Simulation summary

Task: estimate the r²SCAN result for Bi4RuNb11O36 (No. 2).
Answer: crystallographic density D_x 6.33 g/cm³, ΔE vs. competing phases 20 meV atom⁻¹ and atomization energy per atom 6.10 eV per atom

Task: estimate the r²SCAN result for Hf4Nb2Pt6In4SnSb (No. 5).
Answer: crystallographic density D_x 12.17 g/cm³, ΔE vs. competing phases 26 meV atom⁻¹, atomization energy per atom 5.72 eV per atom and D(E_F) 0.39 per eV per atom

Q: What does r2SCAN+rVV10 give for Ra2Bi2O7 (No. 74)?
A: The crystallographic density D_x is 8.76 g/cm³, the ΔE vs. competing phases is 27 meV atom⁻¹ and the atomization energy per atom is 4.40 eV per atom.

Q: What does r²SCAN give for Ni3Al4O9 (C2/m)?
A: The crystallographic density D_x is 4.79 g/cm³, the ΔE vs. competing phases is 34 meV atom⁻¹ and the atomization energy per atom is 5.85 eV per atom.

Q: What does r2SCAN+rVV10 give for Sr3PbSe4 (No. 63)?
A: The crystallographic density D_x is 5.45 g/cm³, the ΔE vs. competing phases is 34 meV atom⁻¹ and the atomization energy per atom is 4.39 eV per atom.

Task: estimate the r2SCAN+rVV10 result for InGaSe2 (P63mc).
Answer: crystallographic density D_x 5.27 g/cm³, ΔE vs. competing phases 29 meV atom⁻¹ and atomization energy per atom 3.41 eV per atom

Task: estimate the vdW-DF-cx result for GdSI (Pmmn).
Answer: crystallographic density D_x 5.08 g/cm³ and ΔE vs. competing phases 35 meV atom⁻¹
In the lab, GdSI (hexagonal, P-6) shows a density of 4.98 g/cm³ (X-ray density).

Task: estimate the r²SCAN result for CaB2C2 (No. 127).
Answer: crystallographic density D_x 2.67 g/cm³, ΔE vs. competing phases 22 meV atom⁻¹, atomization energy per atom 6.35 eV per atom and D(E_F) 0.11 per eV per atom